Calculated properties

When the ligand transfer F* + SiCl2(CH3)2 → Cl* + SiFCl(CH3)2, which hands Cl to a top Zr atom (originally bonded to 6 F) on β-phase ZrF₄(1̄11) (lateral cell area of 1.80 nm²) is calculated with r²SCAN+rVV10, the Cl-Zr separation at the saddle point (bond formed in the reaction) is 2.50 angstrom, the Si-F separation at the saddle point (bond formed in the reaction) is 1.83 angstrom, the Si-Cl separation at the saddle point (bond broken in the reaction) is 2.55 angstrom, the F-Zr separation at the saddle point (bond broken in the reaction) is 2.12 angstrom and the lower limit of the imaginary vibrational frequency at the transition state is 114 cm-1. When the ligand transfer F* + NbCl5 → Cl* + NbFCl4, which hands Cl to a top Zr atom (originally bonded to 5 F and 3 O) on fluorinated monoclinic ZrO2(-111), with 18.0 F per nm² (1.33 nm² cell) is calculated with r²SCAN+rVV10 (remark: the starting site has a lower form; the surface is metastable, as it has a lower form), the Cl-Zr separation at the saddle point (bond formed in the reaction) is 2.80 angstrom, the Nb-F separation at the saddle point (bond formed in the reaction) is 2.04 angstrom, the Nb-Cl separation at the saddle point (bond broken in the reaction) is 3.30 angstrom, the F-Zr separation at the saddle point (bond broken in the reaction) is 2.15 angstrom and the lower limit of the imaginary vibrational frequency at the transition state is 33 cm-1.